First-principles data

At the GGA-PBEsol level, HfZr₃Si₂C₆ [P3m1, No. 156] (remark: doubtful) shows an electron effective mass of 0.58 m₀.
At the r²SCAN level, CoAu6Al [P4/mmm] (remark: not the ground state; doubtful) shows a formation energy from the elements of -0.03 eV/atom.
According to LDA, PdNi5 [P-62m] has a density of states within about 0.2 eV of the Fermi energy of 1.977 states/eV per atom, a near-EF spin polarization of -83.67 % and a largest local magnetic moment (spin contribution) of 0.668 μ_B.
At the MACE-MPA-0 (machine-learned potential) level, Ba₄Zr₃Se₁₀ [I4/mmm, No. 139] shows a C44 of 13.77 GPa, a Poisson's ratio (Voigt–Reuss–Hill average) of 0.322, a longitudinal sound speed in the polycrystalline material of 3.888 km/s, a S-wave velocity of the polycrystalline material of 1.993 km/s and an elastic Debye temperature θD of 212.8 K.
At the r²SCAN level, InSbTe₂ [C2/m, No. 12] (at 2 GPa) shows a cell parameter a of 18.38 Å, a cell length b of 4.214 Å, a lattice parameter c of 7.279 Å, a mass per unit volume of 5.802 g cm⁻³, a mean NN distance of 2.871 Å and a shortest bond length from Te to its first coordination sphere of 2.836 Å.
At the M06-HF level, RbAu2As [Cmcm] shows a computed bandgap of 5.71 eV.
According to SevenNet-0 (machine-learned potential), Hf4FeIr3 [I4/mmm] has a lowest ω_opt(Γ) (< 0 if imaginary) of 22.77 cm-1.
According to r2SCAN+D4, Al₂TeS₄ [C2/m, No. 12] (on the lattice of In2TeS4) has a computed minimum vertical band gap of 1.729 eV.